DFT results

At the r2SCAN on an unrelaxed geometry taken from a crystal level, gaseous Mo(C6H8N)3 (C6H8N has SMILES Cc1ccc(C)[n-]1) (from the crystal with space group P21/c, 8 formula units per primitive cell) shows a relative energy of the S = 3/2 state with respect to the S = 1/2 state of 228 kJ mol⁻¹.